When a (010)-oriented Ti2Nb2CN3 surface [C2/m, monoclinic] (d_slab = 7.6 Å) is calculated with HSEsol, the electron work function is 3.27 eV.
When Ba3Cu2Si4 [C2/m, monoclinic] is calculated with DFT-r2SCAN, the minimum interatomic distance is 2.386 Å.
We ran DFT-PBEsol on As substituting for Si in TiPdSi [Pnma] (1 in 16) and found that its theoretical highest occupied to lowest unoccupied eigenvalue gap is 0.000 eV.
When Mg substituting for Ti (13-fold site) in Ti3FeIr2 [P4/mmm] (8.33% Mg) is calculated with DFT-HSE06, the density of states within about 0.4 eV of the Fermi energy is 0.396 states/eV per atom.
We ran SevenNet-0+D3(BJ) (machine-learned potential) on WMo4S5Se5 [Cm] and found that its E_form is -0.88 eV atom⁻¹.
We ran DFT-r2SCAN on a substitutional Ca impurity at the Sr site (Ca_Sr) in SrMg2Pd [Cmcm, orthorhombic] (substituted fraction x = 1/8) and found that its density of states within about 0.4 eV of the Fermi energy is 0.522 states/eV per atom.
We ran r2SCAN+D4 on a (010)-oriented Al2Cu surface [P21/m, monoclinic] (d_slab = 9.7 Å) (remark: doubtful) and found that its density of states within about 0.2 eV of the Fermi energy is 0.275 states/eV per atom.
We ran DFT-r2SCAN on Cd substituting for Pd (next to 6 Co, 2 Ni and 4 Pd) in Co7Pd3Ni2 [Amm2] (1 in 9) and found that its density of states within about 0.4 eV of the Fermi energy is 0.868 states/eV per atom, its electron spin polarization in an energy window around E_F is -68.29 %, its total spin magnetic moment of the cell is 46.8 Bohr magnetons and its maximum atom-resolved spin moment is 2.064 Bohr magnetons.
When the (001) surface of YAu2 [I4/mmm] (8.9 Å film) is calculated with PET-MAD-S 1.6 (machine-learned potential), the surface energy γ is 1.25 J/m².
When neutral interstitial H (H_i) in TaNb2Mo5 [I4/mmm, tetragonal] (supercell of 32 atoms) is calculated with vdW-DF2, the density of states within about 0.4 eV of the Fermi energy is 0.563 states/eV per atom.
When a substitutional Si impurity at the Ga site (Si_Ga) in MgIr4Zn2Ga [P4/mmm, tetragonal] (substituted fraction x = 1/4) is calculated with GAM, the density of states within about 0.4 eV of the Fermi energy is 0.529 states/eV per atom.
We ran SCAN on a neutral Cu vacancy (V_Cu) in AgCu2 [Fd-3m, cubic] (supercell of 24 atoms) and found that its density of states within about 0.4 eV of the Fermi energy is 0.299 states/eV per atom.
When Re substituting for Nb in Nb3Te [Pm-3n] (1 in 24) is calculated with DFT-r2SCAN, the ΔE_sub is 1.36 eV.
We ran DFT-r2SCAN on the (100) surface of CsHgBrI2 [P21/m] (7.8 Å film) and found that its surface energy γ is 0.07 J/m².
When a (110)-oriented ZrPdAg surface [I4mm, tetragonal] (d_slab = 9.8 Å) is calculated with r2SCAN+SOC, the surface energy γ is 1.49 J/m².
We ran DFT-HSE06 on a (010)-oriented Sc4CP2 surface [Pbam, orthorhombic] (d_slab = 10.3 Å) (remark: doubtful: it includes the strain energy of another functional's geometry) and found that its surface energy γ is 1.68 J/m².
Experiment gives Ni2B (tetragonal, I4/mcm) a formation enthalpy of -63.8 kJ/mol, or -0.22 eV/atom (298 K). When dinickel boride [Pnma, orthorhombic] is calculated with MS1 (remark: doubtful: it includes the strain energy of another functional's geometry), the E_form is -0.21 eV atom⁻¹.
When a (100)-oriented Rh2InP surface [Pmmn, orthorhombic] (d_slab = 7.1 Å) is calculated with PET-OMAD-S (machine-learned potential), the surface energy γ is 1.48 J/m².
We ran SG4 on Ni2AuSn4 [R-3m, rhombohedral] and found that its density of states within about 0.2 eV of the Fermi energy is 0.383 states/eV per atom.
When Y substituting for Sc (site 3 of 3) in Sc5AlN6 [P-3m1] (1 in 20) is calculated with DFT-HSE06, the theoretical max. energy gap near E_F is 1.089 eV and the theoretical highest occupied to lowest unoccupied eigenvalue gap is 1.089 eV.
We ran r2SCAN+D3(BJ)-ATM on the (11-20) surface of InGa3AsSb3 [R3m] (10.8 Å film) and found that its surface energy γ is 0.55 J/m².
When a (010)-oriented LaYO4 surface [Cm, monoclinic] (d_slab = 4.0 Å) is calculated with DFT-PBEsol, the theoretical energy band gap is 3.22 eV.
When La3Mn2Sb3O14 [R-3m] is calculated with BEEF-vdW, the net spin moment is 0.45 μB per atom.
We ran DFT-r2SCAN on a substitutional As impurity at the Si site (As_Si) in Sc2SiS [Cmcm, orthorhombic] (substituted fraction x = 1/8) and found that its density of states within about 0.4 eV of the Fermi energy is 0.473 states/eV per atom.